First-principles data

formula; system; functional; remark; trap energy above the o-HfO2 valence band maximum, +2/+1 transition [eV]; trap energy above the o-HfO2 valence band maximum, +1/0 transition [eV]; trap energy above the o-HfO2 valence band maximum, 0/-1 transition [eV]; trap energy above the o-HfO2 valence band maximum, -1/-2 transition [eV]
single oxygen vacancy near the interface between (100)-oriented orthorhombic HfO2 and the amorphous SiO2 beneath it; distance into orthorhombic HfO2 from interface 1: 5.8 Å, site with 3 Hf bonds; TASK; "one site in one model; the same calculation in HSE06 missed its lab check"; 3.25; 3.75; 4.92; 4.89